Computed values

When a pair of neutral He and Ag atoms in vacuum (lowest state found, positive when the dipole vector (− to +) points toward Ag) is calculated with scalar-relativistic r²SCAN, the dipole moment with the atoms 1.3 Å apart is -2.50 D, the dipole moment with the atoms 1.4 Å apart is -2.46 D, the dipole moment with the atoms 1.5 Å apart is -2.36 D, the dipole moment with the atoms 1.6 Å apart is -2.22 D, the dipole moment with the atoms 1.8 Å apart is -1.87 D and the dipole moment with the atoms 2 Å apart is -1.50 D.
We ran ωB97M-V without VV10//ωB97X-D3(BJ) on gaseous SiMe2I (name: iododimethylsilicon) and found that its net dipole moment is 2.21 D.
When gaseous HBr (name: hydrogen bromide) is calculated with ωB97M-V without VV10//ωB97X-D3(BJ), the net dipole moment is 0.82 D.
When gaseous Ir(CO)(PF3) (name: carbonyl(trifluorophosphine)iridium) is calculated with ωB97M-V without VV10//ωB97X-D3(BJ), the net dipole moment is 0.30 D.
We ran rev-vdW-DF2 on gaseous Zn2(C7H16NO)2(Et)2 (C7H16NO has SMILES CN(C)CCC(C)(C)[O-]) (from the crystal with space group P21/c, 2 formula units per primitive cell) and found that its permanent electric dipole moment (μ) is 0.00 D, its lowest vibrational frequency in the harmonic approximation is 25 cm-1, its mean r(Zn–O) is 2.010 Å, its mean r(Zn–C) is 1.979 Å and its mean r(Zn–N) is 2.243 Å.
We ran ωB97M-V without VV10//ωB97X-D3(BJ) on gaseous InF2Br (name: bromodifluoroindium) and found that its net dipole moment is 1.82 D.
We ran scalar-relativistic r²SCAN on a pair of neutral Fe and Nb atoms in vacuum (lowest state found, positive when the dipole vector (− to +) points toward Nb) and found that its dipole moment with the atoms 0.6 Å apart is 2.01 D, its dipole moment with the atoms 0.7 Å apart is 0.71 D, its dipole moment with the atoms 0.8 Å apart is 1.26 D, its dipole moment with the atoms 0.9 Å apart is 1.48 D, its dipole moment with the atoms 1 Å apart is 1.50 D and its dipole moment with the atoms 1.1 Å apart is 1.50 D.
We ran rev-vdW-DF2 on gaseous Al2(C2H7N2)2(Me)4 (C2H7N2 has SMILES CN(C)[NH-]) (from the crystal with space group P-1, 1 formula unit per primitive cell, hypothetical packing copied from the Ga analogue) and found that its permanent electric dipole moment (μ) is 0.00 D, its lowest vibrational frequency in the harmonic approximation is 3 cm-1, its mean r(Al–C) is 1.972 Å and its mean r(Al–N) is 1.987 Å.